DFT results

When Bi8Te3 (R-3m, no. 166) is calculated with HSE06 with spin-orbit coupling, the calculated energy gap is 0.00 eV.
We ran r2SCAN+rVV10 on TiPt2SiS6 (C2/m, no. 12) and found that its heat of formation is -0.74 eV per atom.
We ran r2SCAN+rVV10 on AuFeZnSe3 (P21212, no. 18) and found that its calculated density is 6.76 g/cm³, its E_compound − E_competing phases is 50 meV/atom, its E_coh per atom is 3.48 eV per atom and its total DOS at the Fermi energy is 0.03 per eV per atom.
When BaK2Te2 (Cmc21, no. 36) is calculated with r2SCAN+rVV10, the volume is 39.3 Å3/atom.
We ran r2SCAN with independent particles and G0W0's gap, where absorption reaches 1 per μm on AuCs2I (Fm-3m, no. 225) (gap: G0W0, wavelength: 589, thickness: 500) (remark: by direct transitions alone, 0.16 eV above the indirect gap) and found that its photon energy at which the absorption coefficient reaches 1 μm⁻¹ is 5.08 eV.
We ran r²SCAN on Nb4CaO6 (P4/mmm, no. 123) and found that its net magnetization is 0.00 μ_B/atom.
We ran r2SCANh on NbLaO4 (P21/c, no. 14) (remark: the crystal is unstable) and found that its driving force (−ΔE) for reaction with solid Si is 1.68 eV per Si atom.
When SbAs (Pbam, no. 55) is calculated with r2SCAN with spin-orbit coupling, the signed inversion gap at the r2SCAN level (positive if normal, negative if inverted) is -0.01 eV.
When Nb4K2O11 (P1, no. 1) is calculated with r²SCAN, the volume is 12.6 Å3/atom.
We ran r²SCAN on WMn6O12 (R-3, no. 148) and found that its net magnetization is 0.00 μ_B/atom.
We ran r2SCAN+U on Mn2Li2GeO5 (Cmc21, no. 36) and found that its maximum local moment m_max is 3.99 μB, its magnetization is 0.00 T and its min(E_non-FM) − EFM is -84 meV per magnetic atom.
When Fe5V12B2 (Cmmm, no. 65) is calculated with r²SCAN, the heat of formation is -0.25 eV per atom.
We ran r2SCAN+rVV10 on BiNi3N (I-4m2, no. 119) and found that its calculated energy gap is 0.00 eV.
When Rb2HfIrO6 (Fm-3m) is calculated with r²SCAN, the net magnetization is 0.00 μ_B/atom.
We ran r²SCAN on the (111) face of Ir8Co8Sc6Si7 (Fm-3m, no. 225) and found that its surface energy σ is 1.99 J/m².
We ran HSE06, with r2SCAN's spin-orbit correction on Ir2Si3Te3 (R-3) (light: 450, lifetime: 1, gap: HSE06, bands: semilocal) and found that its calculated bandgap of the PV cell absorber is 1.48 eV.
When Ag2Zn3SiAs4 (P-3m1) is calculated with r2SCAN+rVV10, the net magnetization is 0.00 μ_B/atom.
When NiAs2S4 (C2/m, no. 12) is calculated with r2SCAN+rVV10, the heat of formation is -0.24 eV per atom.
We ran a fit to the RPA's screening (on r2SCAN's bands) on NaSbO3 (Pm-3m, no. 221) and found that its range-separation parameter is 1.37 Å⁻¹.
When Si3As2Se3 (P2/c, no. 13) is calculated with r2SCAN+rVV10, the calculated density is 3.95 g/cm³, the E_compound − E_competing phases is 65 meV/atom and the E_coh per atom is 3.85 eV per atom.
When CoAgSnGe2 (Pmmn) is calculated with r²SCAN, the heat of formation is 0.07 eV per atom.
When the (101) surface of monoclinic GeO2 (P21/c) is calculated with r²SCAN, the surface energy σ is 1.38 J/m².
When Nb3TcO10 (I4/mmm) (double counting: following, bands: pbesol, kelvin: 600) is calculated with PBEsol+DMFT at 600 K, paramagnetic, the DMFT spectral gap in the paramagnetic state is 0.0 eV, the DMFT mass enhancement is 1.60, the Sommerfeld coefficient γ per formula unit from DMFT is 30.0 mJ/(mol K²), the largest dynamically screened local magnetic moment along a single axis in the paramagnetic phase (DMFT) is 0.54 μB and the largest instantaneous local magnetic moment along one axis from DMFT is 1.77 μB.
When Sc2HfN (P63/mmc) is calculated with r²SCAN, the volume is 17.3 Å3/atom.
In the lab, CoAl3 (phase not stated) shows a formation enthalpy of -36.4 kcal/mol (298 K). We ran r²SCAN on CoAl3 (C2/m) and found that its heat of formation is -0.36 eV per atom.
When VAlSiBO6 (C2, no. 5) is calculated with r2SCAN+U, the maximum local moment m_max is 2.29 μB, the magnetization is 0.00 T and the min(E_non-FM) − EFM is -6.5 meV per magnetic atom.
When the (100) surface of CuCo2Se2 (P-4m2) is calculated with r²SCAN, the surface energy σ is 0.21 J/m².
We ran r2SCAN+rVV10 on Ti3CTe (C2/m, no. 12) and found that its calculated energy gap is 0.00 eV.
We ran QSGW with the vertex on C2F4 (P21/c, no. 14) and found that its Eg^dir (QSGW + vertex) is 9.90 eV and its QP energy gap at the vertex-corrected QSGW level is 9.90 eV.
We ran r²SCAN on NbPO5 (C2/c, no. 15) and found that its r2SCAN electronic dielectric constant is 4.22.
When NiCoO3 (R3c) is calculated with r2SCAN+U+rVV10, the volume is 8.7 Å3/atom.
We ran r2SCAN+rVV10 on Si2Sb2Te (P-6m2, no. 187) and found that its heat of formation is 0.22 eV per atom.